Ga5InP6 in Cm; PBE; mh* (harmonic average over directions) 0.212 m_0
beta-Si3N4, (10-10) in-plane biaxial strain of -1%; GFN1-xTB (tight binding); mh* (harmonic average over directions) 1.711 m_0; E_strain 2.479 meV atom⁻¹; half-trace of the in-plane stress tensor (compression negative) -3.537 GPa
GeTi2O6 in C2; LDA; mh* (harmonic average over directions) 2.271 m_0
LuKS2 in R-3m, pressure: 1 GPa; PBEsol; mh* (harmonic average over directions) 0.458 m_0
GaCu2ScO4 in C2/m; WC (remark: doubtful); mh* (harmonic average over directions) 4.081 m_0
Cd3S3O10 in P2_1; PBE (remark: doubtful); mh* (harmonic average over directions) 4.521 m_0
AlScLa2O6 in C2/m; mBJ; mh* (harmonic average over directions) 1.624 m_0
K2CuSb in Cmcm, -1% biaxial strain in the (001) plane; PBE; mh* (harmonic average over directions) 1.286 m_0; E_strain 0.745 meV atom⁻¹; half-trace of the in-plane stress tensor (compression negative) -0.324 GPa